Computed values

Task: estimate the r²SCAN result for substitutional Te on the I site (TeI) (site 2 of 2) in InSnI3 [Cmcm] (substituted fraction x = 1/18) (remark: doubtful: it includes the strain energy of another functional's geometry).
Answer: substitution energy 1.43 eV

Q: What does PBEsol give for substitutional Pb on the Ga site (PbGa) in LaIr2Ga2 [I4/mmm] (substituted fraction x = 1/10)?
A: The substitution energy is 1.72 eV.

Q: What does SevenNet-0 (machine-learned potential) give for substitutional In on the Ga site (InGa) (site 3 of 4) in Ga4Al3P2As5 [R3m] (substituted fraction x = 1/12)?
A: The substitution energy is 0.40 eV.

Q: What does r2SCAN+rVV10 give for substitutional P on the N site (PN) (6-fold site) in Mg3MnN3 [Cmcm] (substituted fraction x = 1/12)?
A: The substitution energy is 2.84 eV.

Task: estimate the r²SCAN result for substitutional Hg on the Zn site (HgZn) (next to 8 Hf, 1 Pt and 5 Zn) in Hf5PtZn4 [P4/mmm] (substituted fraction x = 1/16).
Answer: substitution energy 0.63 eV

Q: What does r²SCAN give for substitutional Co on the Cr site (CoCr) in Rb2CrH5 [P4/mmm] (substituted fraction x = 1/4) (remark: not the ground state)?
A: The substitution energy is 0.30 eV.

Q: What does BLYP give for Ge substituting for Sn (site 2 of 2) in SnSi3 [P3m1] (1 in 8) (remark: doubtful: it includes the strain energy of another functional's geometry)?
A: The substitution energy is -0.40 eV.

Q: What does PBEsol give for substitutional O on the N site (ON) (next to 5 Ti and 1 Zr) in ZrTi2Nb2N5 [I4mm] (substituted fraction x = 1/25) (remark: doubtful)?
A: The substitution energy is -1.43 eV.

Q: What does SevenNet-l3i5 (machine-learned potential) give for substitutional Fe on the Ni site (FeNi) (next to 3 Ge and 3 Si) in Pt4Ni4Ge5Si3 [Cm] (substituted fraction x = 1/8)?
A: The substitution energy is 0.14 eV.

Q: What does r²SCAN give for substitutional N on the O site (NO) (site 1 of 3) in WPO5 [C2/c] (substituted fraction x = 1/20)?
A: The substitution energy is 2.38 eV.

Q: What does r2SCAN+SOC give for substitutional Zn on the Ga site (ZnGa) in YRhGa [Pnma] (substituted fraction x = 1/8) (remark: doubtful: it includes the strain energy of another functional's geometry)?
A: The substitution energy is 0.65 eV.

Task: estimate the HSE06+D3(BJ) result for substitutional Ta on the Hf site (TaHf) (site 1 of 3) in Hf3Ti2Se9Te [P3m1] (substituted fraction x = 1/9) (remark: doubtful: it includes the strain energy of another functional's geometry).
Answer: substitution energy 2.23 eV

Q: What does r²SCAN give for substitutional Zn on the Pt site (ZnPt) (site 1 of 3) in Ba2Pt4Ga3Sb [C222] (substituted fraction x = 1/12)?
A: The substitution energy is 1.21 eV.

Q: What does HSE06 give for substitutional C on the B site (CB) (4-fold site) in α-potassium octahydrotriborate (substituted fraction x = 1/12)?
A: The substitution energy is 1.21 eV.

Q: What does MS-B86bl give for substitutional Nb on the Hf site (NbHf) in Hf2Ge [I4/mcm] (substituted fraction x = 1/16) (remark: doubtful: it includes the strain energy of another functional's geometry)?
A: The substitution energy is 0.28 eV.

Task: estimate the r²SCAN result for substitutional Ta on the Ni site (TaNi) in Ni3Sn [P63/mmc] (substituted fraction x = 1/18).
Answer: substitution energy 0.34 eV

Q: What does optB86b-vdW give for Nb substituting for Ag (site 2 of 2) in Ag3PSe4 [Pmn21] (1 in 12) (remark: doubtful: it includes the strain energy of another functional's geometry)?
A: The substitution energy is -0.14 eV.

Q: What does PBEsol give for substitutional vanadium on the Mn site in ZrMnGe2 [P4/nmm] (substituted fraction x = 1/8) (remark: doubtful)?
A: The substitution energy is -0.12 eV.

Task: estimate the r2SCAN+SOC result for substitutional Sn on the Ga site (SnGa) (9-fold site) in SrAu6Ga4 [P-6m2] (substituted fraction x = 1/12) (remark: doubtful: it includes the strain energy of another functional's geometry).
Answer: substitution energy 0.35 eV

Q: What does HSE06 give for substitutional Mn on the Ge site (MnGe) in α-quartz germanium dioxide [P3121] (substituted fraction x = 1/9)?
A: The substitution energy is 1.80 eV.

Task: estimate the r2SCAN+D3(BJ) result for substitutional Zr on the Sr site (ZrSr) in tetragonal strontium titanate (substituted fraction x = 1/8) (remark: doubtful).
Answer: substitution energy 2.46 eV

Task: estimate the HSE06 result for substitutional Ag on the Pd site (AgPd) in PdNiGa [P4/nmm] (substituted fraction x = 1/8).
Answer: substitution energy 0.94 eV

Task: estimate the PET-MAD-S 1.6 (machine-learned potential) result for substitutional Ga on the Sb site (GaSb) in Pd2InSb [P-6m2] (substituted fraction x = 1/8).
Answer: substitution energy 0.03 eV

Q: What does r2SCAN+rVV10 give for substitutional P on the S site (PS) (6-fold site) in Bi3TeS2 [P-3m1] (substituted fraction x = 1/12)?
A: The substitution energy is 1.36 eV.

Q: What does r²SCAN give for Mn substituting for V in VPt4 [C2/m] (1 in 6) (remark: doubtful)?
A: The substitution energy is 0.17 eV.

Task: estimate the PBEsol result for substitutional Re on the Co site (ReCo) in Co3Si [P63/mmc] (substituted fraction x = 1/18).
Answer: substitution energy 0.70 eV

Task: estimate the PBEsol result for substitutional Sr on the Ba site (SrBa) in BaCu2O2 [I41/amd] (substituted fraction x = 1/6) (remark: doubtful: it includes the strain energy of another functional's geometry).
Answer: substitution energy -0.18 eV

Task: estimate the r²SCAN result for substitutional Ir on the Pt site (IrPt) (next to 12 Pt) in Pt7Sn [Fm-3m] (substituted fraction x = 1/28).
Answer: substitution energy 0.42 eV

Q: What does MACE-MPA-0 (machine-learned potential) give for substitutional Re on the Al site (ReAl) in manganese aluminum [Pm-3m] (substituted fraction x = 1/16)?
A: The substitution energy is 0.19 eV.

Q: What does PBEsol give for Si substituting for As (site 5 of 5) in In8PAs7 [Pmm2] (1 in 14)?
A: The substitution energy is 1.44 eV.

Task: estimate the r²SCAN result for substitutional Sn on the Ga site (SnGa) in Sr2RhGa [R3m] (substituted fraction x = 1/7).
Answer: substitution energy 0.21 eV

Q: What does HSE06 give for substitutional Ca on the Mg site (CaMg) (site 2 of 2) in Mg4ScSe5 [I4/mmm] (substituted fraction x = 1/20) (remark: doubtful: it includes the strain energy of another functional's geometry)?
A: The substitution energy is -1.49 eV.